DFT results

At the RPBE//r2SCAN+rVV10 level, the etch step (*O)3SiF + SF4(g) → (*O)2SiF2 + *OSF3 (SF4 breaking the Si-O back bond) on hydroxylated (101) face of α-cristobalite (SiO2) bearing 4.9 Q³ silanols per nm² (computational cell spanning 1.63 nm² in the surface plane) (remark: r2SCAN+rVV10 missed its lab check on barriers) shows an E_act (adsorbed reactants → TS) of 1.78 eV, a transition-state energy relative to the separated reactants of 1.78 eV and a reverse barrier of 0.16 eV.
According to ωB97X-D3(BJ), the product complex of the gas-phase ligand exchange Cu(dmap)2 + AlH3 → CuH(dmap) + AlH2(dmap) (doublet; dmap: 1-dimethylamino-2-propoxide) has an Al–O separation for the bond created by the reaction of 1.78 Å and a Mayer bond order of the new Al–O bond made by the reaction of 1.27.
At the rev-vdW-DF2 level, the reaction 4 PtSi(s) + PtCl2(CO)2(g) → 5/2 Pt2Si(s) + SiO2(s) + 2 C(s) + 1/2 SiCl4(g) (remark: this method missed its lab check, putting depositions too far uphill) shows an electronic contribution to the reaction energy of -7.60 eV, a thermodynamic driving force as ΔG of reaction at 200 °C, each gas at 1 bar of -6.58 eV, a thermodynamic driving force as ΔG of reaction at 300 °C, each gas at 1 bar of -6.39 eV and a thermodynamic driving force as ΔG of reaction at 400 °C, each gas at 1 bar of -6.19 eV.
At the LAK on r2SCAN geometries level, an O atom (bonded to 2 In and 2 Ga; 3.99 Å from the defect) at interstitial H (charge -1; as H on metal; nearest metals Ga at 1.8 Å, In at 2.0 Å, Ga at 2.8 Å, Ga at 3.0 Å and Ga at 3.2 Å) in a-InGaZnO (In:Ga:Zn = 2:3:1) (remark: such values missed their lab check; a learned potential made the glass; usually not the lowest form at this charge) shows a C_Q (e²qQ/h) of ¹⁷O of 2.19 MHz.
According to scalar-relativistic PBE0, the gallium–ruthenium neutral-atom pair in isolation (lowest state found, E(AB) − E(A) − E(B)) (remark: not checked against measurements) has an interatomic potential energy U(r) at r = 1.3 Å of 36.16 eV, an interatomic potential energy U(r) at r = 1.4 Å of 22.41 eV, an interatomic potential energy U(r) at r = 1.5 Å of 13.27 eV, an interatomic potential energy U(r) at r = 1.6 Å of 7.255 eV, an interatomic potential energy U(r) at r = 1.8 Å of 1.082 eV and an interatomic potential energy U(r) at r = 2 Å of -1.177 eV.
According to transition-state theory on optB88-vdW//r2SCAN+rVV10, HfCl4 adsorbed on a full inhibitor layer of aniline (bound by aniline + OH* → C6H6N* + H2O; 4.5 per nm²), less one molecule per cell, on amorphous Al2O3 with 7.2 OH per nm² (1.11 nm² cell) (remark: not checked against measurements; one patch of a glass that a learned potential made; the slab has a lower form; with estimated vibrations) has an Ea(molecular desorption, 250 °C) in the Arrhenius rate law of 1.28 eV, a common logarithm of k_des in s⁻¹ for the molecularly adsorbed species leaving intact at 150 °C of 1.8, a common logarithm of k_des in s⁻¹ for the molecularly adsorbed species leaving intact at 250 °C of 4.7 and a common logarithm of k_des in s⁻¹ for the molecularly adsorbed species leaving intact at 350 °C of 6.7.
At the PBE0-D3(BJ)//ωB97X-D3(BJ) level, the gas-phase dissociative electron attachment e⁻ + Mg(OH)(OMe) → Mg(OMe) + OH⁻ (remark: not checked against measurements) shows a thermochemical threshold at 0 K of 2.80 eV.
According to transition-state theory on r2SCAN+rVV10, the reaction Si-O + H2O → Si-OH + H-O of one molecule with one Si-O bond in OSG (SiCOH) with one methyl group per three Si atoms (modeled as Si30C10O55H30) (for one representative 1.6 Å Si–O bond, attacked Si coordinated by 4 O, leaving O by 2 Si, Si–O–Si angle 145°) (remark: not checked against measurements; the glass is a bond-switching model; may be several orders of magnitude too high; no tunnelling or back reaction) has a common logarithm of the rate constant in s⁻¹ at T = 25 °C, given a molecule neighboring the bond of -13.4 and a log10 per-bond rate (s⁻¹, equilibrated with 1 bar of gas, 25 °C) of -15.1.
According to LC-ωPBE-D3(BJ)/SMD//B3LYP-D4, the aqueous cleavage of the Ge-Si bond of GeH(GeH3)2-SiH3 (a cluster model of SiGe) by HF (3 further explicit waters, etchant at 1 mol/L, direct path with no adduct) (remark: this method missed its lab check; ωB97M-V's barriers for Ge and SiGe are far above those from measured etch rates) has a largest free energy barrier at 25 °C measured from the reactants or any preceding minimum of 201.0 kJ mol⁻¹ and a per-bond log10 TST rate (rate in s⁻¹) for 1 M etchant at T = 25 °C of -22.4.
According to rev-vdW-DF2, an ordered monolayer of the thiol C11H24OS (R-SH → RS* + H*, R = 11-hydroxyundecyl, H* on a surface anion) on bare m-HfO2(-111) surface (Γ = 2.29 molecules nm⁻², 1/cell) (remark: this kind of calculation missed its lab check; such tilts were far too large) has a chain tilt angle from the surface normal of 67 °.
According to optB88-vdW//rev-vdW-DF2, C(ads) on Ru(0001) with an existing CO coverage of 3.9 nm⁻² (1.02 nm² of surface per periodic cell) (remark: the same calculation in rev-vdW-DF2 missed its lab check on clean surfaces) has a ΔE_form (ref. CH4(g) and H2(g)) of 1.30 eV and a coverage-induced change in adsorption energy from the clean surface (positive if weaker) of 0.14 eV.
According to r2SCAN+rVV10//rev-vdW-DF2, the loss of one H atom from adsorbed CH3NHC to the Mo(110) surface, leaving CH3NC* and H* (remark: the same calculation in rev-vdW-DF2 missed its lab check) has a barrier height from the adsorbed reactant to the transition state of 1.04 eV.
At the r2SCAN level, an O atom (bonded to 2 In and 1 Ga at 1.86 to 2.27 Å) in a-InGaZnO (In:Ga:Zn = 2:2:1) (quenched, defect-free, sample ID 6) (remark: such values missed their lab check; a learned potential made the glass) shows a C_Q (e²qQ/h) of ¹⁷O of 5.06 MHz and an asymmetry parameter η of the electric field gradient tensor of 0.26.
At the HSE06 on r2SCAN geometries level, La interstitial at the interstitial-type Frank partial dislocation in elemental silicon (Si) [Fd-3m] (Burgers vector 1/3⟨111⟩, line along ⟨110⟩, fault plane (111), core structure: 5/7 ring, with every atom fourfold, one defect per 15.4 Å of line) (remark: the same calculation in r2SCAN missed its lab check) shows a defect–dislocation interaction energy at defect charge q = +1, with attraction counted as positive of 3.64 eV and a defect–dislocation interaction energy at defect charge q = 0, with attraction counted as positive of 3.59 eV.
According to HSE06-D3//r2SCAN+rVV10, β-phase Si3N4(0001) with 6.0 NH2 and 6.0 NH per square nanometre and N2O adsorbed on it (adsorbed without dissociation, 0.67/nm²) (remark: not checked against measurements) has a binding energy to the surface (negative if bound) of -0.24 eV.
At the optB88-vdW//rev-vdW-DF2 level, the reaction Ti(C2H5)CpCl2* + H* → TiCpCl2* + C2H6* on Al-terminated Al3Ti(110) (remark: this method puts whole depositions too far uphill; a bond is so stretched that an adsorbate may be little more than its pieces) shows a ΔrE for separately adsorbed species of -1.18 eV.